DFT results

Task: estimate the HSE06+D3 result for Bi₂Ga₄S₉ in P2₁/m, #11.
Answer: E_form -0.63 eV/atom

Task: estimate the r2SCANh result for SrAg8Cd3Zn12Ga8S32 in P1.
Answer: E_form -0.85 eV/atom